Simulation summary

formula, space group, case, observed, method, result
InSb, P-3m1, -, -, r2SCAN+rVV10, magnetic moment per atom 0.00 μB per atom
LiCuGe, "I4mm, tetragonal", -, -, DFT-r2SCAN, magnetic moment per atom 0.00 μB per atom
ThHfTi2O8, "I-4, tetragonal", -, -, DFT-r2SCAN, theoretical band gap 3.73 eV
Ba2InNbO6, Fm-3m, -, -, DFT-HSE06, enthalpy of formation -2.70 eV/atom
ringwoodite (Mg2SiO4), -, -, "density = 3.559 g/cm³ (γ, ringwoodite, spinel, 298 K)", DFT-r2SCAN, volumetric mass density 3.57 g/cc; decomposition energy ΔE_d (compound minus competing phases) 55 meV atom⁻¹; cohesive energy E_c 5.80 eV/atom
GeNb2O6, "Cc, monoclinic", -, -, G₀W₀@r2SCAN, lowest direct r2SCAN+G0W0 bandgap 3.30 eV; r2SCAN-based G0W0 direct–fundamental gap difference 0.04 eV
ordered BSe0.5S0.5, "P2/m, monoclinic", -, -, r2SCAN+rVV10, atomic volume 15.2 Å3/atom
AlPO4, "Cm, monoclinic", -, -, DFT-PBE, magnetic moment per atom 0.00 μB per atom
LiYScIr, "F-43m, cubic", temperature: 1600, -, "PET-MAD, by classical dynamics at 300 K", linear thermal expansion coefficient at 300 K from molecular dynamics with a universal interatomic potential 13.4 ppm/K
Tl4SnTe2Se, "I4/mcm, tetragonal", -, -, DFT-PBE, enthalpy of formation -0.28 eV/atom
Mg5As3H, P-43m, -, -, r2SCAN+rVV10, volumetric mass density 3.04 g/cc; decomposition energy ΔE_d (compound minus competing phases) 267 meV atom⁻¹; cohesive energy E_c 2.72 eV/atom
Na2CrO3, Cmcm, -, -, r2SCAN+U, magnetic moment per atom 0.00 μB per atom